Calculations on Ca3Mg5C16 [Fmmm, orthorhombic] with PBEsol (remark: doubtful: the cell and its end members may not have kept one structure) yield a ΔH_mix relative to MgC2 (P42/mnm) and CaC2 (P42/mnm) of 14.70 meV atom⁻¹.
Calculations on Cd2ZnS2Te [P3m1, trigonal] with r²SCAN+D3(BJ) (remark: doubtful: the gap is so narrow that the bands may be crossed or inverted) yield a theoretical band gap of 0.1 eV.